tetragonal Zr5RuSb2 in No. 140 by r²SCAN+rVV10, from the Fermi surface -> ⟨ħω_p⟩ 2.46 eV